First-principles data

MoCaSrO5 [P2_1/c]
functional: r2SCAN meta-GGA
net spin moment: 0.0 μ_B/atom

Na15Co7O(CO3)14 [P-1]
functional: r²SCAN+U
theoretical min. direct gap: 2.06 eV

SrTi3Ag5 [Cmcm]
functional: r2SCAN meta-GGA
net spin moment: 0.0 μ_B/atom

Sn3Hf5Ba [P-6m2]
functional: r2SCAN meta-GGA
remark: the magnetic order is undecided
largest atom-resolved magnetic moment: 0.33 μ_B
μ_0M_s: 0.10 T
Fermi-level spin polarization magnitude: 37 %

Nb2MgSi [P4bm]
functional: r2SCAN meta-GGA
remark: the magnetic order is undecided
net spin moment: 0.0 μ_B/atom

IrRh4Zr [Cmmm], (111)-oriented surface
functional: r2SCAN meta-GGA
specific surface energy: 2.5 J m-2

VCuRb2O4 [Pnma]
functional: r2SCAN meta-GGA
heat of formation: -2.1 eV atom⁻¹

MgTe [P4_2/mmc]
functional: an optimally tuned hybrid with spin-orbit coupling
theoretical bandgap energy: 2.1 eV
lab value: MgTe (phase not stated): band gap 3.49 eV